Simulation summary

formula & system & theory & remark & BE(Mg 2p3/2) relative to E_vac of the surface prior to adsorption (single-line experimental calibration) [eV] \\
\hline
pristine MgO(100) & surface Mg atom (bonded to 5 O, and to O of the adsorbate; level with the adsorbate-free surface's top heavy atom; one of 3 alike) beside intact adsorbed W(CO)6, θ = 0.71 nm⁻² & HSE06 ΔSCF on r2SCAN+rVV10 geometries & its lab check passed, but had no case like this; its calibration, in a metal, may not carry over & 53.80 \\